{"compound": "amorphous SiO2 surface bearing 4.1 OH groups per nm²", "system": "reaction O-H* + O-MoCl4* → (O)2MoCl3* + HCl (later ligand exchange; following O-H* + MoCl5 → O-MoCl4* + HCl; the grafted Mo is bonded to one O and one OH of the surface), surface cell area 1.45 nm²", "method": "HSE06-D3(BJ)//r²SCAN+rVV10", "remark": "not checked against measurements; one patch of a glass that a learned potential made", "reaction energy to the separated products [eV]": 0.85, "surface reaction energy excluding product desorption [eV]": 0.59, "energy needed to release the adsorbed product into the gas phase [eV]": 0.26}